Simulation summary

HSE06 hybrid DFT gives tetragonal (P42/nmc) ZrO2 with Ge on 9.38% of the cation sites (stress-free, one quasi-random Zr29Ge3O64 cell) (remark: not checked against measurements; the cell is held, and may deform if free) a mean optical permittivity of 4.63.
HSE06 hybrid DFT predicts that m-ZrO₂ (space group P21/c) with substitutional Al at 6.25% and Y at 6.25% of cation sites plus charge-compensating vacancies at 3.12% of O sites (stress-free, one quasi-random Zr28Al2Y2O62 cell) (remark: not checked against measurements) has a mean optical permittivity of 4.32.
DFT-LDA predicts that the ferroelectric orthorhombic phase of HfO₂ with 6.25% Si on cation sites, the dopants filling neighbouring cation layers perpendicular to [010] one after another (stress-free, Hf30Si2O64 cell) (remark: not checked against measurements) has a mean optical permittivity of 5.06.
DFT (PBEsol) gives (Gd, Nb) co-doped monoclinic HfO₂ (P21/c) with 3.12% Gd and 3.12% Nb on the cation sites (stress-free, one quasi-random Hf30GdNbO64 cell) (remark: not checked against measurements) a mean optical permittivity of 5.01.